When Ti4Rh3Co in P4/mmm is calculated with DFT (PBEsol) (remark: doubtful), the spin polarisation near the Fermi level is 4.81 %. When a sheet of Li2OsCl6 in R-3 (1 layer) is calculated with r²SCAN+rVV10, the spin polarisation near the Fermi level is -100 % and the largest spin moment on one atom is 1.323 μB.